DFT results

Formula, Space group, Case, Functional, Remark, Result
Ti9Ge2N8, P-3m1, -, r2SCAN, -, calculated band gap 0.00 eV
BiAlSe2, R-3m, -, r²SCAN+rVV10, -, magnetic moment per atom 0.00 μB/atom
trirutile Ta2VO6, -, "double counting: following, bands: r2scan, kelvin: 600, wavelength: 633", r²SCAN+DMFT at 600 K with no U on the anions, -, "energy gap of the paramagnetic state in the DFT+DMFT calculation of optical properties 1.9 eV; R(633 nm) from DMFT 18 %; optical absorption coefficient α at λ = 633 nm (DMFT) 0.5 per μm; threshold energy hν for an absorption coefficient of 5 per μm (insulator, DMFT) 2.3 eV; fraction of incident solar energy absorbed by the 200 nm insulating layer in DMFT 24 %"
LaZnGa2AlP4O, R3m, -, HSE06, -, E_f -1.15 eV per atom
CsSbO(OH)4, P-1, -, r2SCAN, -, atomic volume 12.5 Å³ per atom
SrPtAg4, P-6m2, (21-30) surface, PBEsol, -, surface energy per unit area 1.05 J m-2
wurtzite AlP, P63mc, (10-10) surface, r2SCAN, -, surface energy per unit area 0.92 J m-2
CaSm2Se4, I-42d, (213) surface, r2SCAN, perhaps lowered by a distortion, surface energy per unit area 0.66 J m-2
Li2Sn2Te3, R-3m, -, derived from perturbation theory for the dielectric response (r²SCAN), -, highest principal index of refraction 4.16; average Sn BEC 4.79 e
orthorhombic silver indium sulfide, -, temperature: 300, r²SCAN+rVV10, -, "largest eigenvalue of κ_lat (r2SCAN, phonon BTE, T = 300 K) 0.80 W/(m K); directionally averaged lattice thermal conductivity κl at room temperature for a monoisotopic composition (Peierls–Boltzmann equation, r2SCAN) 0.78 W/(m K); relative weight of four-phonon processes in the scattering of heat-conducting phonons at room temperature (r2SCAN Boltzmann transport) 31.5 %; Λ at κ_cum/κL = 0.5 (r2SCAN phonon BTE, 300 K) 17.4 nm; a-axis lattice thermal conductivity at room temperature (r2SCAN, phonon BTE) 0.74 W/(m K); lattice contribution to the thermal conductivity along b at room temperature (Boltzmann transport, r2SCAN meta-GGA) 0.78 W/(m K)"
half-Heusler ScNiSb, -, carriers: holes, "PBEsol, with HSE06's band energies", -, "full-matrix-element hole mobility along the axis where it is largest 570 cm²/(V s); p-type weighted mobility μp(md*/m0)^(3/2) 300 cm²/(V s); hole momentum relaxation time 130 fs; p-type Seebeck coefficient magnitude predicted by that model for 10¹⁸ carriers/cm³ 410 uV/K; percentage of hole resistivity due to acoustic phonon scattering (rounded to the nearest 5%) 15 %; m*_DOS,h (HSE06 bands) 0.66 mₑ"
platinum disulfide (PtS2), R-3m, -, r²SCAN+D4, -, bulk modulus B 46 GPa
BeSi4C4, R3m, -, "HSE06 with spin-orbit coupling where it matters, at 300 K", -, hole density-of-states effective mass (HSE06) 1.73 mₑ
LiCaMgSbTe, P3m1, -, TASK, -, "calculated Eg,dir^TASK − Eg,fund^TASK 0.93 eV"
aluminum antimonate (AlSbO4), P2/c, (22-1) surface, r2SCAN, -, surface energy per unit area 1.56 J m-2
Bi4Pt4O13, F-43m, (111) surface, r2SCAN, -, surface energy per unit area 0.89 J m-2
ZnGa2SiSb4, Pmn2_1, -, HSE06+D3, -, E_f -0.07 eV per atom
Ca5SnGeTe3, Amm2, (001) surface, r2SCAN, -, surface energy per unit area 0.32 J m-2
Sr3LaTi4N8, P2_1/m, -, r2SCAN, -, E_f -1.62 eV per atom
AlSiCN, P3m1, "temperature: 300, grain: 2", Boltzmann equation in r²SCAN+rVV10, -, "average lattice thermal conductivity at room temperature from the Boltzmann transport equation with r2SCAN 296.57 W/(m K); worst-direction phonon thermal conductivity kph at room temperature (Boltzmann transport, r2SCAN) 231.67 W/(m K); max-to-min anisotropy ratio of the phonon thermal conductivity at room temperature from r²SCAN BTE calculations 1.42; ⟨Γ/ω⟩ (phonon BTE, r2SCAN, 300 K) 0.18 %; fraction of the phonon thermal conductivity carried by interband tunneling at room temperature (r2SCAN BTE) 0.02 %; average lattice thermal conductivity at room temperature for a grain size of 2 nm (BTE, r2SCAN) 4.43 W/(m K)"
magnesium germanium nitride (MgGeN2), P-4m2, (210) surface, r²SCAN+rVV10, -, surface energy per unit area 2.36 J m-2
Cs2TlCuSiTe4, P2_12_12_1, -, HSE06, -, calculated smallest valence-to-conduction band separation at the same k-point 1.90 eV; calculated band gap including spin-orbit coupling 1.59 eV; mass per unit volume 5.06 g/cc; decomposition energy (negative if stable) 11 meV per atom
Cu2GeO3, Pnma, -, r2SCAN, -, magnetic moment per atom 0.00 μB/atom
Mo6B5, Amm2, -, PBEsol, -, magnetic moment per atom 0.00 μB/atom